First-principles data

- Ti3AlC2 in P63/mmc, no. 194, phosphorus at the carbon position (P_{C}), 25% P-doped: DFT-LDA density of states within about 0.4 eV of the Fermi level 0.495 states/eV per atom